Computed values

LDA (VWN) run on WS2, sheet, two layers, turned 180°, S over S finished: theoretical minimum direct band gap = 1.827 eV
revPBE+D3(BJ) run on GaSe, atomically thin sheet finished: theoretical minimum direct band gap = 2.278 eV
PBE+SOC run on MoSeTe, atomically thin sheet, two layers, parallel, Te over Mo finished: theoretical minimum direct band gap = 0.617 eV
LDA run on Ge2SbBiSe5, atomically thin sheet, two layers, parallel, Se over Se finished: theoretical minimum direct band gap = 0.570 eV
r2SCAN+D3(BJ) run on PbI2, atomically thin sheet, two layers, parallel, I over I finished: theoretical minimum direct band gap = 3.038 eV
LDA run on SnS2, atomically thin sheet, two layers, parallel, S over Sn finished: theoretical minimum direct band gap = 1.383 eV
HSE06@PBE run on BiSbSeTe2, atomically thin sheet, two layers, turned 180°, Te over Bi finished: theoretical minimum direct band gap = 0.801 eV
PBE0@PBE run on Ge2Sb2S5, sheet, two layers, parallel, S over Sb finished: theoretical minimum direct band gap = 1.372 eV
HSE06 run on InS, atomically thin sheet, two layers, parallel, S over a hollow finished: theoretical minimum direct band gap = 2.259 eV